Calculated properties

With LDA, we obtain for AuAs3O8 (space group C2/m, no. 12) (remark: doubtful: it includes the strain energy of another functional's geometry) an energy of formation of -1.1 eV per atom.
With PBEsol+D3(BJ), we obtain for Li3AgBr4 (space group I-42m) (remark: doubtful) a hole mass (harmonic mean over directions) of 1.373 m_e.
Calculations on NbRhPtZn (space group I-4m2, no. 119) with PBEsol yield an elastic constant C13 of 185.8 GPa, an elastic constant C33 of 368.9 GPa, an elastic constant C44 of 90.91 GPa, a Drude plasma energy (mean over directions) of 3.301 eV, a Drude plasma energy (in the basal plane) of 2.861 eV and a Drude plasma energy (along c) of 4.039 eV.
Calculations on Mg6S3OSe2 (space group P1, no. 1) with HSE06 yield a density of 2.685 g/cm³, a mean distance to the nearest neighbour of 2.276 Å, a lattice constant a of 6.760 Å, a lattice constant b of 6.768 Å, a lattice constant c of 6.829 Å and a mean distance from S to its 4 nearest neighbours of 2.449 Å.